r²SCAN gives tetragonal Ba4Nb3O10 in I4/mmm a spin polarisation of the current, negative for the minority spin of 0.00 %, a lowest plasma frequency of any direction of 1.50 eV, a highest plasma frequency of any direction of 4.05 eV, a resistivity times mean free path of 22.6 10⁻¹⁶ Ω m², a resistivity times mean free path, along the best axis of 17.1 10⁻¹⁶ Ω m² and a resistivity times mean free path, along the worst axis of 63.3 10⁻¹⁶ Ω m².
r²SCAN+U predicts that Fe3CrV4O16 in C2 has a largest atomic moment of 3.94 μB, a magnetisation of 0.00 T and a lead of parallel spins over the best other order of -14 meV per magnetic atom.
r²SCAN gives monoclinic palladium(II) selenate (PdSeO4) in C2/c a shear modulus of 12 GPa and a Young's modulus of 31 GPa.
phonons alone in PBEsol, with the spins held in order, at 300 K gives cubic FeNi7 in Fm-3m a phonon-limited resistivity at 300 K of 2.03 μΩ cm and a phonon-limited mean free path of electrons at 300 K of 66.4 nm.